Computed values

At the r²SCAN molecular dynamics level, the recoil ejection of GeCl from the surface of Ge(100)-(2×1), with one Cl on each dimer atom (kick 25° from the outward normal at a random open azimuth to the group GeCl as a whole, which has 3 Ge-Ge bonds to the surface and whose Ge lies 2.03 Å below the highest atom, 1.28 nm² cell at 0 K, one trajectory after a recoil of 6.356 eV, the departing fragment being the kicked atoms with any ligands that hung on them, less any that have broken away) shows a force pulling the departing fragment back (at 198.44 fs) of -0.11 eV/Å, a force pulling the departing fragment back (at 242.41 fs) of 0.96 eV/Å, a force pulling the departing fragment back (at 304.89 fs) of -1.99 eV/Å and a force pulling the departing fragment back (at 354.01 fs) of 1.16 eV/Å.
At the r²SCAN molecular dynamics level, the recoil ejection of HfF from the surface of initially bare amorphous HfO2, then modified (added HF: 0.8 per nm²) (kick along the outward normal to the group HfF as a whole, which has 5 Hf-O bonds to the surface and whose Hf lies 2.00 Å below the highest atom, 1.19 nm² cell at 0 K, one trajectory after a recoil of 27.29 eV, the departing fragment being the kicked atoms with any ligands that hung on them, less any that have broken away) (remark: a learned potential made the glass) shows a force pulling the departing fragment back (at 91.3 fs) of -0.69 eV/Å, a force pulling the departing fragment back (at 110.8 fs) of 2.15 eV/Å, a force pulling the departing fragment back (at 128.8 fs) of 2.46 eV/Å, a force pulling the departing fragment back (at 149.8 fs) of 0.10 eV/Å, a force pulling the departing fragment back (at 170.8 fs) of 2.60 eV/Å and a force pulling the departing fragment back (at 194.8 fs) of 1.92 eV/Å.
According to r²SCAN molecular dynamics, the recoil ejection of MoH from the surface of initially clean Mo(110) with 10.7 H atoms added per nm² (MoH kicked as a unit along the outward surface normal, shared ligands included, 10 Mo-Mo, 2 Mo-H and 2 H-Mo surface bonds, Mo 1.06 Å below the topmost atom, 0.84 nm² supercell, T = 0 K, one 8.915 eV recoil trajectory, fragment taken as the kicked atoms with whatever ligands clung to them, less any lost) has a force pulling the departing fragment back (at 132.98 fs) of 0.47 eV/Å, a force pulling the departing fragment back (at 170.59 fs) of -0.05 eV/Å and a force pulling the departing fragment back (at 207.7 fs) of 0.23 eV/Å.